Simulation summary

compound  symmetry  measured  theory  remark  calculated bandgap energy [eV]
Ba4Hf3O10  I4/mmm  -  HSE06 hybrid DFT  -  5.19
In26CN27  F-43m  -  r2SCANh  -  0.00
La36CrMo5O72  P-1  -  HSE06 hybrid DFT  -  2.21
AgZnGaSe3  Cm  -  HSE06 hybrid DFT  -  1.14
Bi3TiNbO9  P21  Bi3TiNbO9 (Cmc21): band gap = 3.1 eV (undoped)  r2SCAN meta-GGA  -  2.94
LaSnSbO6  P312  -  HSE06 hybrid DFT  -  5.04
Na2HgTe2  Ibam  -  HSE06 hybrid DFT  -  1.21
Ba2ZnSe3  Pnma  -  G0W0 with spin-orbit coupling  -  3.10
La2PtSi  Amm2  -  r2SCAN meta-GGA  -  0.00
Ag16Al8B8TeS31  P1  -  B3LYP  -  3.13
Al2SeS2  I4_1md  -  r2SCAN meta-GGA  -  3.36
Hf2ZrN4  C2/m  -  HSE06 hybrid DFT  -  1.83
TeO2  P4_32_12  optical gap = 3.5 eV  HSE06 hybrid DFT  -  4.21
Ca2RhZn3  R-3m  -  r2SCAN meta-GGA  -  0.00
Cu3BSe4  I-42m  -  HSE06 hybrid DFT  -  0.00
AsTeS2  P1  -  r2SCAN meta-GGA  -  1.77
Y2GeTe4  Fd-3m  -  HSE06 hybrid DFT  -  1.15
Cu4HfTe4  P-43m  -  HSE06 hybrid DFT  -  2.17
Ba3InAs3  Pnma  -  r2SCAN+rVV10  -  0.75
Ba2Cu2S3  C2/m  -  HSE06 hybrid DFT  -  1.57
Mg16Cr7NbN24  Pm  -  HSE06 hybrid DFT  -  1.79
AgMg8Al15O32  R-3m  -  HSE06 hybrid DFT  -  2.40
RbAc3Pt8  R3m  -  r2SCAN meta-GGA  -  0.00
Mo11FeSi24  C2  -  HSE06 hybrid DFT  -  0.42
PrAgAsP  Pnma  -  HSE06 hybrid DFT  4f levels left out  0.00
AgCuZnGeS4  I-4  -  HSE06 hybrid DFT  -  1.61
Cs5Ga3Se7  C2/m  -  DD-r2SCANH with spin-orbit coupling  -  4.11
Mg4Mo2O9  P-3c1  -  HSE06 hybrid DFT  -  1.46
Bi4Ta2O11  P-1  -  HSE06 hybrid DFT  -  4.07
Zn3TeS2  Cc  -  G0W0 with spin-orbit coupling  -  2.79
cubic perovskite KTaO3  -  band gap = 3.5 eV (perovskite)  HSE06 hybrid DFT  -  3.58
LaIn2Se4  R-3m  -  rev-vdW-DF2  -  0.00